{"formula": "La₃AuGa₃Ge₂", "sg": "P-62m", "xc": "GGA-PBEsol", "E_form [eV atom⁻¹]": -0.73}
{"formula": "Pb₇S₃SeTe₃", "sg": "Cm", "case": "Bi atom occupying a Pb lattice site (site 4 of 7), 1 out of 21", "xc": "N12", "remark": "doubtful: it includes the strain energy of another functional's geometry", "substitutional energy [eV]": 0.85}
{"formula": "Ir16NiPt", "sg": "C2/m", "xc": "GGA-PBEsol", "average DOS within approximately ±0.4 eV of the Fermi level [states/eV per atom]": 1.028, "G_VRH [GPa]": 214.9, "E_Hill [GPa]": 540.4, "highest Γ-point phonon frequency of the simulation cell [cm^-1]": 207.4, "E_mix (ref. Ir₈Pt and Ir₈Ni, both I4/mmm) [meV per atom]": 0.474, "Poisson's ratio (Voigt–Reuss–Hill average)": 0.257}
{"formula": "Sc₄RuZnGa₂(10-10)", "sg": "R-3m", "case": "film 5.3 angstroms in thickness", "xc": "r²SCAN", "mean distance to the closest neighbouring atom [angstrom]": 2.701, "slab thickness between the outermost nuclei [angstrom]": 4.744, "shortest nearest-neighbor distance [angstrom]": 2.412}